Sc6SiGeC2 (Fm-3m) by HSE -> bulk modulus 115 GPa
Ti<sub>6</sub>VMoC<sub>4</sub> (R3m) by GGA-PBEsol -> bulk modulus 169 GPa
AlSiS<sub>3</sub> (C2/m) by PET-MAD-S 1.6+D3(BJ) (machine-learned potential) (remark: doubtful: it relaxed to a cell whose proportions differ from the given one's by over 8%) -> bulk modulus 34 GPa
Y<sub>2</sub>Mn<sub>2</sub>CoNiGe<sub>4</sub> (C222) by GGA-PBEsol -> bulk modulus 118 GPa
La<sub>6</sub>Ge<sub>2</sub>Se<sub>3</sub>S (C2) by GGA-PBEsol -> bulk modulus 71 GPa
ScInO<sub>3</sub> (Pna2<sub>1</sub>) by MACE-MPA-0+D3(BJ) (machine-learned potential) -> bulk modulus 170 GPa
FrLiHgS<sub>2</sub> (I-4m2) by PET-MAD-S 1.6+D3(BJ) (machine-learned potential) -> bulk modulus 28 GPa
MgSc<sub>2</sub>ZrN<sub>4</sub> (I-42m) by MACE-MPA-0 (machine-learned potential) -> bulk modulus 125 GPa
Sr<sub>2</sub>CuGa<sub>3</sub> (Pmm2) by PET-OMAD-S (machine-learned potential) -> bulk modulus 43 GPa
LiNbRhTl (F-43m) by GGA-PBEsol -> bulk modulus 151 GPa
B2 ScPd by PET-OMAD-S (machine-learned potential) -> bulk modulus 113 GPa
InGaAlP3 (Cc) by GGA-PBEsol -> bulk modulus 79 GPa
Zr4CN3 (Pm) by GGA-PBEsol -> bulk modulus 202 GPa
Zr4Ta4HgAu3 (I4mm) by GGA-PBEsol -> bulk modulus 158 GPa
Ti<sub>8</sub>CN (Fm-3m) by PET-MAD-S 1.6 (machine-learned potential) -> bulk modulus 158 GPa
Ta<sub>3</sub>AsP<sub>2</sub> (Fdd2) by GGA-PBEsol -> bulk modulus 210 GPa
SnSi<sub>2</sub>Ge<sub>2</sub>O<sub>9</sub> (C2) by HISS -> bulk modulus 115 GPa
Mg<sub>2</sub>TiZn<sub>6</sub> (P6/mmm) by SevenNet-l3i5 (machine-learned potential) -> bulk modulus 67 GPa
Cs2SrMnBr6 (Fm-3m) by MACE-MPA-0 (machine-learned potential) -> bulk modulus 22 GPa
AlB<sub>2</sub>PAs<sub>2</sub> (Imm2) by PET-MAD-S 1.6 (machine-learned potential) -> bulk modulus 104 GPa
La<sub>2</sub>YNi<sub>2</sub> (Cmmm) by HSE -> bulk modulus 53 GPa
Sr3CaS2O2 (P4/mmm) by AM05 -> bulk modulus 63 GPa
CaGeC (P4/nmm) by GGA-PBEsol -> bulk modulus 63 GPa
Sn4Se5 (I4/m) by MACE-MPA-0 (machine-learned potential) -> bulk modulus 36 GPa
RbHgGaF6 (P312) by GGA-PBEsol -> bulk modulus 30 GPa
Nb<sub>2</sub>InB<sub>2</sub> (Cmmm) by PET-MAD-S 1.6 (machine-learned potential) -> bulk modulus 127 GPa
TiNbMoP3 (R3) by GGA-PBEsol -> bulk modulus 194 GPa
Nb3Rh (Pm-3n) by r²SCAN -> bulk modulus 215 GPa
rhombohedral RbLi2Bi (R-3m) by GGA-PBEsol -> bulk modulus 16 GPa
BaIrSnO<sub>6</sub> (P312) by MACE-MPA-0 (machine-learned potential) (remark: not the ground state) -> bulk modulus 76 GPa
Sr<sub>2</sub>MgO<sub>2</sub>ClBr (I4mm) by GGA-PBEsol -> bulk modulus 49 GPa
Zr3IrRh2Zn3 (P-62m) by MACE-MPA-0 (machine-learned potential) -> bulk modulus 128 GPa